[OFR2] Al2Ir6Zn3Zr (space group Immm, no. 71), under biaxial strain of -0.75% in the (100) plane: density of states within about 0.4 eV of the Fermi level = 0.236 states/eV per atom
[r²SCAN+D3(BJ)] Re4S5Se3 (space group Cm, no. 8) (remark: doubtful: the cells may differ in a second way, such as a distortion that only some of them made, so their differences needn't come from the stated change): density of states within about 0.4 eV of the Fermi level = 0.267 states/eV per atom